DFT results

an isolated neutral Co–Bi atom pair (pair energy minus the sum of the isolated-atom energies, lowest state found) was studied in scalar-relativistic r2SCAN (remark: not checked against measurements; r2SCAN's free Co atom has a configuration that isn't the lowest in CCSD(T); lacks spin-orbit coupling, which matters here), where its interaction energy ΔE_int at 1.6 Å equals 12.67 eV, its interaction energy ΔE_int at 1.8 Å equals 3.677 eV, its interaction energy ΔE_int at 2 Å equals -0.035 eV and its interaction energy ΔE_int at 2.2 Å equals -1.425 eV.